Computed values

crystal  space group  system  functional  remark  result
isolated Ti⁰–Rb⁰ atom pair  -  classical trajectories on the repulsive branch of the lowest potential curve found, at the stated c.m. energy  scalar-relativistic CCSD(T)  not checked against measurements; less sure, as one determinant describes the pair poorly  momentum-transfer cross section (at 100 eV) 4.25 Å²; momentum-transfer cross section (at 300 eV) 2.52 Å²; momentum-transfer cross section (at 1000 eV) 1.27 Å²
W  Im-3m  free-standing 0.62 nm diameter [100] nanowire, 6 atoms per repeat  PBEsol on rescaled r2SCAN geometries  this method missed its lab check on elements' work functions  work function 4.05 eV